DFT results

aqueous half-reaction [WO4]²⁻ + 2 H2O + H⁺ + e⁻ ⇌ [WO(OH)5]²⁻ by LC-ωPBE-D3(BJ)/SMD//B3LYP-D4 with no outer waters (remark: the same calculation in ωB97M-V/SMD missed its lab check; the method's mean absolute error on like measurements is 0.44 V) → standard potential E° vs. SHE -1.05 V
one-electron reduction of [VOCl(H$_2$O)$_4$]⁺ to [VCl(OH)(H$_2$O)$_4$]⁺ with uptake of one H⁺ in water by r2SCAN-D4/SMD//B3LYP-D4 with 12 explicit outer waters (remark: the method's mean absolute error on like measurements is 0.30 V) → standard potential E° vs. SHE 0.25 V
aqueous half-reaction [MnO4]⁻ + H⁺ + e⁻ ⇌ [MnO3(OH)]⁻ by ωB97M-V/C-PCM//B3LYP-D4 with no outer waters (remark: the same calculation in ωB97M-V/SMD missed its lab check) → standard potential E° vs. SHE 1.62 V
aqueous half-reaction [AsO(OH)3] + 2 H⁺ + 2 e⁻ ⇌ [As(OH)3] + H2O by r2SCAN-D4/SMD//B3LYP-D4 with 12 explicit outer waters (remark: the method's mean absolute error on like measurements is 0.30 V; a structure keeps a stray imaginary mode) → standard potential E° vs. SHE 0.35 V
aqueous half-reaction [MoO4]²⁻ + 2 H2O + H⁺ + e⁻ ⇌ [MoO(OH)5]²⁻ by ωB97M-V/C-PCM//B3LYP-D4 with no outer waters (remark: the same calculation in ωB97M-V/SMD missed its lab check) → standard potential E° vs. SHE -0.77 V
the aqueous half-reaction [Sb(OH)6]⁻ + 2 H⁺ + 2 e⁻ ⇌ [Sb(OH)4]⁻ + 2 H2O by ωB97M-V/SMD//B3LYP-D4 with 12 explicit outer waters plus a DLPNO-CCSD(T) correction found without them (remark: the method's mean absolute error on like measurements is 0.09 V) → standard potential E° vs. SHE 0.25 V
aqueous half-reaction [CeF4(H2O)4] + e⁻ ⇌ [CeF4(H2O)2]⁻ + 2 H2O by ωB97M-V/SMD//B3LYP-D4 with no outer waters and a literature proton hydration energy (remark: this method missed its lab check; the method's mean absolute error on like measurements is 0.49 V) → standard potential E° vs. SHE 0.70 V
the aqueous half-reaction [Co(OH)4(H2O)2]⁻ + e⁻ ⇌ [Co(OH)4]²⁻ + 2 H2O by ωB97M-V/C-PCM//B3LYP-D4 with no outer waters and a literature proton hydration energy (remark: the same calculation in ωB97M-V/SMD missed its lab check) → standard potential E° vs. SHE 0.57 V
aqueous half-reaction [Pd(OH)3(H2O)3]⁺ + 2 H⁺ + 2 e⁻ ⇌ [Pd(OH)(H2O)3]⁺ + 2 H2O by ωB97M-V/SMD//B3LYP-D4 with 12 explicit outer waters plus a DLPNO-CCSD(T) correction found without them (remark: the method's mean absolute error on like measurements is 0.09 V) → standard potential E° vs. SHE 1.52 V
aqueous half-reaction [Ir(NH3)2(H2O)4]⁴⁺ + e⁻ ⇌ [Ir(NH3)2(H2O)4]³⁺ by PBE0-D3(BJ)/SMD//B3LYP-D4 with no outer waters and a literature proton hydration energy (remark: the same calculation in ωB97M-V/SMD missed its lab check; the method's mean absolute error on like measurements is 0.38 V) → standard potential E° vs. SHE 2.93 V
aqueous half-reaction [RuF(H2O)5]²⁺ + e⁻ ⇌ [RuF(H2O)5]⁺ by ωB97M-V/SMD//B3LYP-D4 with no outer waters and a literature proton hydration energy (remark: this method missed its lab check; the method's mean absolute error on like measurements is 0.49 V) → standard potential E° vs. SHE 0.51 V
the aqueous half-reaction [MoO(OH)2(H2O)3]⁺ + H⁺ + e⁻ ⇌ [Mo(OH)3(H2O)3]⁺ by ωB97M-V/SMD//B3LYP-D4 with no outer waters (remark: this method missed its lab check; the method's mean absolute error on like measurements is 0.49 V) → standard potential E° vs. SHE -0.08 V